{"formula": "Tb₂AlTe", "sg": "#63", "xc": "r²SCAN", "remark": "4f moments left out", "total magnetic moment per atom [μ_B/atom]": 0.00}